Computed values

| Crystal | Symmetry | Method | Result |
|---|---|---|---|
| In2AlN3 | Fmm2 | PBEsol | theoretical E$_g$ 0.71 eV |
| tetragonal Pd$_5$AgS (palladium silver sulfide) | P4/mmm | GAM | formation energy per atom -0.05 eV atom⁻¹ |
| tetragonal Lu$_2$AuO$_2$ (lutetium gold oxide) | I4/mmm | PBEsol | formation energy per atom -2.61 eV atom⁻¹ |
| NaSrIrH6 | P3m1 | PBEsol | C33 48.28 GPa; C44 6.93 GPa; isotropic Poisson ratio (VRH) 0.296; isotropic aggregate V$_P$ 3.247 km s⁻¹; polycrystalline transverse sound velocity 1.748 km s⁻¹; Θ$_D$ (elastic) 260.8 K |